First-principles data

α-cristobalite SiO2(101) surface with 4.9 single silanol groups per nm², surface O atom (bonded to Si, and to Si of the adsorbate; 0.1 Å above the adsorbate-free surface's top heavy atom) beside the adsorbed product of the step O-Si(SiCl3)Cl2* + H → O-Si(SiCl3)Cl* + HCl (earlier: Si2Cl6 binds at O-H and loses Cl as HCl; SiCl3 = trichlorosilyl), surface coverage 0.61 nm⁻²
functional: r2SCAN ΔSCF on r2SCAN+rVV10 geometries
remark: its lab check passed, but had no case like this; the product may have lower forms
O 1s binding energy (referenced to the vacuum level of the adsorbate-free surface, calibrated to one measured line): 537.94 eV
O 1s CLS relative to the substrate component: -0.03 eV
initial-state O 1s chemical shift referenced to the substrate signal: 0.30 eV
final-state term of ΔE_B(O 1s) relative to the substrate peak: -0.33 eV

reduced-density amorphous InGaZnO4 (ρ = 5.24 g cm⁻³), O atom (bonded to 2 Ga and 1 Zn; to 1 In and 2 Ga without the defect; 1.95 Å from the defect) at an O vacancy (charge +2; the missing O was bonded to 2 Ga and 1 Zn; nearest metals Zn at 1.7 Å, Ga at 2.6 Å, Ga at 2.8 Å, Ga at 3.6 Å and Ga at 3.7 Å)
functional: r2SCAN
remark: such values missed their lab check; a learned potential made the glass; includes a lasting rearrangement of the glass
NQCC C_Q for ¹⁷O: 6.07 MHz
asymmetry parameter of the nuclear quadrupole interaction: 0.11

CH2C(C)CH2* dissociation into CH2CC* and CH2* on Ru(10-11)
functional: RPBE//rev-vdW-DF2
remark: not checked against measurements
reaction energy with each species adsorbed separately: -0.01 eV

partially Cl-substituted Si(100)-(2×1):H (one H per dimer atom, 5.1 H nm⁻² exchanged for Cl), 1.18 nm² slab cell
functional: r2SCAN+rVV10
number of broken back bonds per cell: 0.0

bare monoclinic HfO2(001), ordered monolayer of the thiol C12H23F3S (R-SH → RS* + H*, R = 12,12,12-trifluorododecyl, H* on a surface anion), 3.79 molecules per nm², 1 per cell
functional: rev-vdW-DF2
remark: not checked against measurements
ΔE_rxn per molecule (vs uncoated surface + gas, negative if favourable): -2.43 eV
reaction energy per unit area relative to the uncoated surface and gas-phase molecules (negative = favorable): -9.2 eV/nm²

a vacancy of Mo beside a vacancy of Te in free-standing monolayer 2H-MoTe2
functional: HSE06
remark: may be a broken-symmetry spin state; such sites, shapes and spins missed their lab check
overall spin moment when the charge is +1: 1 Bohr magnetons
overall spin moment when the charge is 0: 0.0 Bohr magnetons
overall spin moment when the charge is -1: 1 Bohr magnetons
overall spin moment when the charge is -2: 0.0 Bohr magnetons

bare Mo(110) slab, surface Mo atom (bonded to 10 Mo, and to C and Co of the adsorbate; level with the adsorbate-free surface's top heavy atom) beside the adsorbed product of the step CoCp(CO)2 → Co(C5H5)(CO)* + CO*, surface coverage 0.89 nm⁻²
functional: r2SCAN+rVV10
remark: the product may have lower forms
lower end of the Mo–Mo bond-length range: 2.60 Å
length of the longest molybdenum–molybdenum bond: 3.28 Å
Mo–C bond length to the adsorbate: 2.28 Å
Mo–Co bond length to the adsorbate: 2.43 Å

α-alumina, Ge-on-Al substitution neighboring a missing Al atom, charge +1, spin 3/2, about C3 symmetry, nucleus: Al with 6 O at 1.84 to 1.99 Å, 1.87 Å from the atom with the most spin, mean of 3 alike
functional: PBEsol on HSE06 geometries
remark: a state with opposed spins is lower; the ground state is unsure
²⁷Al C_Q: -1.77 MHz
local spin population from Voronoi analysis: -0.003 electrons